Calculated properties

ωB97M-V/SMD//B3LYP-D4 with 12 explicit outer waters run on the aqueous equilibrium [WO(O2)2(H2O)2] + H2O2 ⇌ [WO(HO2)(H2O2)(O2)(OH)] + H2O, ligand, in any protonation state: peroxide (remark: not checked against measurements, and ωB97M-V/SMD's mean absolute error on binding constants is 1.8 log units) finished: base-10 logarithm of the equilibrium constant at 25 °C = -4.4, standard Gibbs energy of reaction (Δ_rG°) at 25 °C = 25.2 kJ mol⁻¹
ωB97M-V/SMD//B3LYP-D4 with 12 explicit outer waters run on reaction [Sb(OH)₃] + C₅H₈O₂ ⇌ [Sb(C₅H₇O₂)(OH)₂] + H₂O in aqueous solution, ligand, in any protonation state: acetylacetonate (remark: not checked against measurements, and ωB97M-V/SMD's mean absolute error on binding constants is 1.8 log units) finished: base-10 logarithm of the equilibrium constant at 25 °C = -1.8, standard Gibbs energy of reaction (Δ_rG°) at 25 °C = 10.4 kJ mol⁻¹
PBE0-D3(BJ)/SMD//B3LYP-D4 with no outer waters run on reaction [CrO₃(OH)]⁻ + HF ⇌ [CrO₃F]⁻ + H₂O in aqueous solution (remark: not checked against measurements, and ωB97M-V/SMD's mean absolute error on binding constants is 8.1 log units) finished: base-10 logarithm of the equilibrium constant at 25 °C = 5.1
ωB97M-V/SMD//B3LYP-D4 with no outer waters run on Sb(OH)₃ + H₄SiO₄ = Sb(H₃SiO₄)(OH)₂(H₂O) (aqueous), ligand, in any protonation state: silicate (remark: not checked against measurements, and ωB97M-V/SMD's mean absolute error on binding constants is 8.1 log units) finished: base-10 logarithm of the equilibrium constant at 25 °C = -1.4, standard Gibbs energy of reaction (Δ_rG°) at 25 °C = 7.7 kJ mol⁻¹